## thermal, non-plasma ALD of nickel films on Ni(111) from Ni(dmap)2 and CH$_{3}$CH$_{2}$OH in sequence, doses: 10 Pa for 2 s then 100 Pa for 10 s, with 5 s purges, dmap: 1-dimethylamino-2-propoxide
a mean-field microkinetic model on optB88-vdW//rev-vdW-DF2 (worse than guessing on published processes) results
remark: this model missed its lab check; the model has no sink for the precursor's carbon, so any that stays limits growth; no growth of Ni, with solid C favoured; that may be false, as this functional puts deposition too far uphill; the precursor alone deposits more if its residues can form a compound; a gap in growth may be false, as a full layer can jam in the model
net Ni growth per cycle (200 °C): 0.0065 atoms/nm²